Calculated properties

crystal	symmetry	case	theory	remark	result
tetragonal Ru4Ni5	I4/mmm	in the unit cell of Ru4Ir5	LDA	-	D(E) averaged from about 0.2 eV below to about 0.2 eV above EF 1.806 states/eV per atom; largest atomic spin magnetic moment 0.001 μB
tetragonal ordered Hf0.5Ti2.5Sn2	P4/m	+0.75% isotropic strain within the (001) plane	LDA	-	D(E) averaged from about 0.2 eV below to about 0.2 eV above EF 0.997 states/eV per atom
TiIn	P4/mmm	-	EV93	-	D(E) averaged from about 0.2 eV below to about 0.2 eV above EF 1.275 states/eV per atom; average Fermi velocity 2.654 10⁵ m/s
hexagonal Hf4MgC2As	P-6m2	-	LAK	-	D(E) averaged from about 0.2 eV below to about 0.2 eV above EF 0.480 states/eV per atom
V2ZnO	Cmcm	on the lattice of Ti2ZnO	r²SCAN	-	D(E) averaged from about 0.2 eV below to about 0.2 eV above EF 0.604 states/eV per atom
monoclinic Hf4Pt3Pd	Pm	-	LDA	-	D(E) averaged from about 0.2 eV below to about 0.2 eV above EF 0.460 states/eV per atom
CoAl2Ga2	C2/m	-	LDA	-	D(E) averaged from about 0.2 eV below to about 0.2 eV above EF 0.351 states/eV per atom
Fe2S3	R-3	-	PBEsol+SOC	doubtful: the average over energy may be far from the value at the Fermi level itself, and can even change the other way	D(E) averaged from about 0.2 eV below to about 0.2 eV above EF 0.960 states/eV per atom
tetragonal MgCuSb2	P4/nmm	-	r²SCAN	-	D(E) averaged from about 0.2 eV below to about 0.2 eV above EF 0.408 states/eV per atom
cubic Np	Im-3m	-	LDA+SOC	-	D(E) averaged from about 0.2 eV below to about 0.2 eV above EF 3.491 states/eV per atom; average Fermi velocity 2.523 10⁵ m/s
FePt2Pd	Pmmm	-	PBEsol+SOC	-	D(E) averaged from about 0.2 eV below to about 0.2 eV above EF 0.964 states/eV per atom; largest atomic spin magnetic moment 2.997 μB; largest magnitude of the atomic orbital moment μL 0.069 μB
hexagonal FeCuSi	P63/mmc	-	PBEsol+SOC	not the ground state	D(E) averaged from about 0.2 eV below to about 0.2 eV above EF 0.634 states/eV per atom; largest atomic spin magnetic moment 1.291 μB; largest magnitude of the atomic orbital moment μL 0.029 μB
Ca2SnTe5	Cm	on the lattice of Ba2SnTe5	GGA-PBEsol	-	D(E) averaged from about 0.2 eV below to about 0.2 eV above EF 0.114 states/eV per atom
MnIr2In4	R-3m	-	GGA-PBEsol	not the ground state	D(E) averaged from about 0.2 eV below to about 0.2 eV above EF 0.348 states/eV per atom; spin polarization around the Fermi energy -31.46 %; isotropic shear modulus μ (Hill approximation) 37.49 GPa; Young's modulus (Voigt–Reuss–Hill average) 103.0 GPa; elastic stiffness coefficient c11 197.1 GPa; elastic stiffness coefficient c12 139.0 GPa
ZrNi2As2	I4/mmm	-	AM05	-	D(E) averaged from about 0.2 eV below to about 0.2 eV above EF 0.510 states/eV per atom
NbPt3	Pm-3m	-	r²SCAN	-	D(E) averaged from about 0.2 eV below to about 0.2 eV above EF 1.291 states/eV per atom; average Fermi velocity 2.614 10⁵ m/s
orthorhombic Ag2CuAl5	Cmmm	-0.75% isotropic strain within the (010) plane	r²SCAN	-	D(E) averaged from about 0.2 eV below to about 0.2 eV above EF 0.323 states/eV per atom; elastic strain energy 1.323 meV/atom; ⟨σ∥⟩ (tension positive) -1.735 GPa
monoclinic Ni2AuAgIn4	P2/m	-	WC	-	D(E) averaged from about 0.2 eV below to about 0.2 eV above EF 0.426 states/eV per atom
Ti3Sn	Cmcm	+2.25% shear strain between [100] and [010]	BEEF-vdW	-	D(E) averaged from about 0.2 eV below to about 0.2 eV above EF 1.006 states/eV per atom
TiRuFeAl	F-43m	-	WC	-	D(E) averaged from about 0.2 eV below to about 0.2 eV above EF 0.944 states/eV per atom; average Fermi velocity 2.467 10⁵ m/s; spin polarization around the Fermi energy -51.39 %; largest atomic spin magnetic moment 0.728 μB
tetragonal La2Pd4CuGa3	P-4m2	-	mBEEF	-	D(E) averaged from about 0.2 eV below to about 0.2 eV above EF 0.651 states/eV per atom
CaIn2Sb	P4/mmm	-	HLE17	-	D(E) averaged from about 0.2 eV below to about 0.2 eV above EF 0.391 states/eV per atom
Ni5TlAs	P4/mmm	-	LDA	-	D(E) averaged from about 0.2 eV below to about 0.2 eV above EF 0.246 states/eV per atom
6R-TaSe2	R3m	+0.5% isotropic strain within the (0001) plane	r²SCAN+D3(BJ)	-	D(E) averaged from about 0.2 eV below to about 0.2 eV above EF 0.605 states/eV per atom; elastic strain energy 0.696 meV/atom; ⟨σ∥⟩ (tension positive) 0.988 GPa
A15 V3Au	Pm-3n	+0.75% isotropic strain within the (111) plane	GGA-PBEsol	-	D(E) averaged from about 0.2 eV below to about 0.2 eV above EF 1.755 states/eV per atom; elastic strain energy 1.084 meV/atom; ⟨σ∥⟩ (tension positive) 1.732 GPa
trigonal Au4In3Sb3	P3m1	-2% isotropic strain within the (0001) plane	OFR2	-	D(E) averaged from about 0.2 eV below to about 0.2 eV above EF 0.375 states/eV per atom
Zr2NiPd	Pmc21	-	GGA-PBEsol	-	D(E) averaged from about 0.2 eV below to about 0.2 eV above EF 0.898 states/eV per atom
tetragonal La2Ni4ZnGa3	P-4m2	-2.4% uniaxial strain parallel to [110]	GGA-PBEsol	-	D(E) averaged from about 0.2 eV below to about 0.2 eV above EF 0.772 states/eV per atom; uniaxial tensile stress (negative in compression) -0.214 GPa
tetragonal Lu4FeZn3	P4/mmm	-	HSE06	-	D(E) averaged from about 0.2 eV below to about 0.2 eV above EF 0.497 states/eV per atom
AgSnSb	P3m1	-	r²SCAN	-	D(E) averaged from about 0.2 eV below to about 0.2 eV above EF 0.421 states/eV per atom; average Fermi velocity 8.556 10⁵ m/s
L12 TiCo3	Pm-3m	uniaxial strain ∥ [111]: +2.4%, transverse dimensions constant	SOGGA11	-	D(E) averaged from about 0.2 eV below to about 0.2 eV above EF 1.298 states/eV per atom; average Fermi velocity 2.106 10⁵ m/s; spin polarization around the Fermi energy -74.77 %; largest atomic spin magnetic moment 1.092 μB; elastic strain energy 5.586 meV/atom; uniaxial tensile stress (negative in compression) 6.890 GPa
orthorhombic YNi2P2	Fddd	in the unit cell of YNi2B2	GGA-PBEsol	-	D(E) averaged from about 0.2 eV below to about 0.2 eV above EF 0.386 states/eV per atom